ordered In$_{0.125}$Al$_{0.875}$As$_{0.875}$P$_{0.125}$ in Cm, no. 8 by DFT (PBEsol) -> average volume per atom 23.2 Å3/atom
iron aluminum silicide (Fe$_2$Al$_3$Si) in Fd-3m, no. 227 by HSE06 hybrid DFT -> average volume per atom 12.5 Å3/atom